First-principles data

crystal & symmetry & functional & total magnetic moment per atom [μB/atom] \\
\hline
LiThSi & No. 139 & DFT-r2SCAN & 0.14 \\